Calculated properties

Ta4C2N in #166 was studied in DFT (r2SCAN), where its density of states at the Fermi energy including spin-orbit interaction equals 0.28 per eV per atom and its atomisation energy per atom including spin-orbit effects equals 7.97 eV per atom.